Computed values

When a surface Ir atom (bonded to H and 9 Ir, and to Se of the adsorbate; 0.1 Å above the adsorbate-free surface's top heavy atom) beside reacted H2Se (split into Se (on Ir) and 2 × H (on Ir)) on clean Ir(111) surface (adsorption density 0.98 nm⁻²) is calculated with RPBE ΔSCF on r2SCAN+rVV10 geometries (remark: its lab check passed, but had no case like this; other products may be lower), the Ir 4f7/2 binding energy (referenced to the Fermi level, calibrated to one measured line) is 60.55 eV and the Ir 4f7/2 relative binding energy (substrate line set to zero) is -0.25 eV.